Computed values

* low-density amorphous structure of InGaZnO<sub>4</sub> at 4.75 grams per cubic centimetre, O atom (bonded to 3 In and 1 Ga at 1.87 to 2.38 Å), quenched sample no. 4, free of defects: r2SCAN with semicore states (remark: such values missed their lab check; a learned potential made the glass) ¹⁷O quadrupolar coupling constant C_Q -2.66 MHz